ωB97M-V/C-PCM//B3LYP-D4 run on the aqueous oxidation of the Si-H bond of SiH2(SiH3)-H (a cluster model of silicon) by H2SO5, 3 further explicit waters, etchant at 1 mol/L, its parts already together, one-step oxidation (remark: this method missed its lab check; probably too high, as this functional overestimates saddles with a long O-O bond) finished: G_TS − G_reactants (separated reactants) for forming Si-O and H-O, breaking Si-H and O-O and transferring H, at 25 °C = 144.7 kJ/mol